crystal; space group; case; theory; remark; highest zone-center phonon frequency [cm⁻¹]
La2Pt2Al; Immm; on the lattice of La2Ni2Al; GGA-PBEsol; without LO-TO splitting; 355
LaAgCdSb2; P3m1; -; HSE06 hybrid DFT; without LO-TO splitting; 141
rhombohedral ordered BaGa₀.₅Al₀.₅; No. 160; -; HISS; without LO-TO splitting; 306
tetragonal K2 Sn1 Sr1 Te4; No. 121; -; HSE06 hybrid DFT; without LO-TO splitting; 184